Simulation summary

crystal & space group & theory & result \\
\hline
HfTa2Ga4 & I4/mmm & r2SCAN & closest Ga–Ga contact distance 2.56 angstrom; shortest Ta–Ga bond length 2.73 angstrom; shortest Hf–Ga bond length 2.81 angstrom \\
Rb2YPaTe4 & P2/m & r²SCAN+rVV10 & shortest Y–Te bond length 3.11 angstrom; shortest Pa–Te bond length 3.15 angstrom; shortest Rb–Te bond length 3.58 angstrom \\
Ba4Pu3O10 & I4/mmm & r2SCAN & shortest Pu–O bond length 2.19 angstrom; shortest Ba–O bond length 2.54 angstrom \\
C12H14CdCl4N2 & P2_1/c & r²SCAN+rVV10 & shortest N–H bond length 1.04 angstrom; shortest H–C bond length 1.08 angstrom; closest C–C contact distance 1.38 angstrom; shortest H–Cl bond length 2.12 angstrom; shortest Cd–Cl bond length 2.57 angstrom \\
GdFeGeO5 & Pbam & r²SCAN+U & shortest Ge–O bond length 1.75 angstrom; shortest Fe–O bond length 1.98 angstrom; shortest Gd–O bond length 2.34 angstrom \\
Pt4Ga3Ge & Pm & r2SCAN & shortest Pt–Ge bond length 2.51 angstrom; shortest Pt–Ga bond length 2.53 angstrom \\
YFe2Ga & Pmma & r2SCAN & closest Fe–Fe contact distance 2.43 angstrom; shortest Fe–Ga bond length 2.54 angstrom; shortest Y–Fe bond length 2.86 angstrom \\
Ba4IrIn & C2/c & r2SCAN & shortest Ba–Ir bond length 3.10 angstrom; shortest Ba–In bond length 3.65 angstrom \\
Zr5Pb3Ge & P6_3/mcm & r2SCAN & shortest Zr–Ge bond length 2.73 angstrom; closest Zr–Zr contact distance 2.98 angstrom; shortest Zr–Pb bond length 3.05 angstrom \\
MoRhPd4 & P2/m & r2SCAN & shortest Mo–Pd bond length 2.69 angstrom; shortest Rh–Pd bond length 2.72 angstrom \\
BiAuO2 & R-3m & r2SCAN & shortest Au–O bond length 2.01 angstrom; shortest Bi–O bond length 2.39 angstrom \\
PdPt2Bi4 & C2/m & r²SCAN+rVV10 & shortest Pt–Bi bond length 2.75 angstrom; shortest Pd–Bi bond length 2.82 angstrom \\
YZrTe3 & C2/m & r²SCAN+rVV10 & shortest Zr–Te bond length 2.90 angstrom; shortest Y–Te bond length 3.01 angstrom \\
ScIr2 & P6_3/mmc & r2SCAN & closest Ir–Ir contact distance 2.54 angstrom; shortest Sc–Ir bond length 3.02 angstrom \\
Zr2Zn3Ga & Fmmm & r2SCAN & closest Zn–Zn contact distance 2.45 angstrom; shortest Zn–Ga bond length 2.47 angstrom; shortest Zr–Zn bond length 2.93 angstrom; shortest Zr–Ga bond length 2.95 angstrom \\
Pd8SiSb2 & C2/m & r2SCAN & shortest Pd–Si bond length 2.39 angstrom; shortest Pd–Sb bond length 2.62 angstrom \\
Am2(CO3)2(C2O4)·2H2O & Amm2 & r2SCAN & shortest H–O bond length 0.97 angstrom; shortest C–O bond length 1.25 angstrom; shortest Am–O bond length 2.47 angstrom \\
SrCa2Zn & P4mm & r2SCAN & shortest Ca–Zn bond length 3.18 angstrom; shortest Sr–Zn bond length 3.37 angstrom; closest Ca–Ca contact distance 3.85 angstrom \\
Ti4C3As & P6_3/mmc & r2SCAN & shortest Ti–C bond length 2.10 angstrom; shortest Ti–As bond length 2.62 angstrom \\
PaCoP & P-3m1 & r2SCAN & shortest Co–P bond length 2.24 angstrom; shortest Pa–Co bond length 2.84 angstrom; shortest Pa–P bond length 2.88 angstrom \\
Ca2HgPb & Fm-3m & r2SCAN & shortest Ca–Hg bond length 3.33 angstrom; shortest Ca–Pb bond length 3.33 angstrom \\
RhPd8Pt2 & C2/m & r2SCAN & closest Pd–Pd contact distance 2.74 angstrom; shortest Rh–Pd bond length 2.74 angstrom; closest Pt–Pt contact distance 2.75 angstrom \\
GdNp2O2Se3 & I4/mmm & r2SCAN & shortest Np–O bond length 2.35 angstrom; shortest Gd–Se bond length 2.81 angstrom \\
YScPd2 & P4/mmm & r2SCAN & shortest Sc–Pd bond length 2.95 angstrom; shortest Y–Pd bond length 2.95 angstrom \\